{"compound": "CaRh2GaSi", "space_group": "I4mm", "method": "hybrid DFT (HSE06)", "formation energy from the elements [eV/atom]": -1.01}
{"compound": "MnAl2Te4", "space_group": "I-42m", "system": "+1.12% shear strain between [001] and [110]", "method": "mTASK", "computed bandgap [eV]": 2.73}
{"compound": "cubic Fe4RuTa", "space_group": "No. 216", "method": "AM05", "DOS within ~0.2 eV of E_F [states/eV per atom]": 1.383, "spin polarization near the Fermi level [%]": -21.01, "largest single-site spin moment (m_max) [μ_B]": 1.851}
{"compound": "cubic PtCoSi", "space_group": "No. 216", "system": "at the lattice parameters of IrPtSi", "method": "DFT (PBEsol)", "net magnetic moment μ [μ_B/atom]": 0.00}
{"compound": "triclinic Au4S4IBr3", "space_group": "No. 1", "method": "rVV10", "bulk elastic modulus [GPa]": 27}
{"compound": "cubic AlRuBa2O6", "space_group": "No. 225", "method": "SevenNet-l3i5 (machine-learned potential)", "remark": "not the ground state", "mean atomic volume [A^3/atom]": 12.8}
{"compound": "rhombohedral RuTi4", "space_group": "No. 166", "method": "SCAN", "DOS within ~0.4 eV of E_F [states/eV per atom]": 0.955}
{"compound": "rhombohedral InKO2", "space_group": "No. 166", "method": "PBEsol+D4", "computed smallest direct gap [eV]": 2.455}
{"compound": "AuIrSe2", "space_group": "R-3m", "method": "DFT (r2SCAN)", "m_e* [m_e]": 0.30}
{"compound": "CaFeF6", "space_group": "R-3", "method": "DFT (PBEsol)", "computed bandgap [eV]": 0.00}
{"compound": "BaSr3Au4Sb4", "space_group": "C2/m", "method": "DFT (r2SCAN)", "lowest optical phonon frequency at Γ (imaginary shown as negative) [cm⁻¹]": 42.27}
{"compound": "rhombohedral AlFe4VSi2", "space_group": "No. 166", "system": "-2.25% biaxial strain parallel to (10-10)", "method": "DFT (PBEsol)", "mean atomic volume [A^3/atom]": 10.3}
{"compound": "tetragonal CdSiN2", "space_group": "No. 122", "system": "-2.4% biaxial strain parallel to (001)", "method": "DFT (r2SCAN)", "E(ε) − E(0) [meV/atom]": 9.855, "mean in-plane stress (negative in compression) [GPa]": -5.747}
{"compound": "orthorhombic Ru3W", "space_group": "No. 59", "method": "DFT (r2SCAN)", "DOS within ~0.2 eV of E_F [states/eV per atom]": 0.960, "total energy with respect to the P63/mmc structure [meV/atom]": 16.78}
{"compound": "tetragonal GeS2", "space_group": "No. 122", "method": "hybrid DFT (HSE06)", "lowest optical phonon frequency at Γ (imaginary shown as negative) [cm⁻¹]": 97.55}
{"compound": "Sc2Zr2Cu", "space_group": "I4/mmm", "system": "on the lattice of Sc2Zr2Ag", "method": "TM", "DOS within ~0.2 eV of E_F [states/eV per atom]": 1.452}